DFT results

## gaseous CH2Br, name: bromomethyl radical
ωB97M-V without VV10//ωB97X-D3(BJ) results
remark: not checked against measurements
rotationally averaged electronic polarisability in the static limit: 5.34 Å^3

## gaseous TiCl3(acac), name: (acetylacetonato)trichlorotitanium
ωB97M-V without VV10//ωB97X-D3(BJ) results
remark: not checked against measurements
rotationally averaged electronic polarisability in the static limit: 23.0 Å^3

## gaseous SnO, name: tin monoxide
ωB97M-V without VV10//ωB97X-D3(BJ) results
remark: not checked against measurements
rotationally averaged electronic polarisability in the static limit: 6.18 Å^3

## gaseous LuF3, name: lutetium trifluoride
ωB97M-V without VV10//ωB97X-D3(BJ) results
remark: not checked against measurements
rotationally averaged electronic polarisability in the static limit: 4.38 Å^3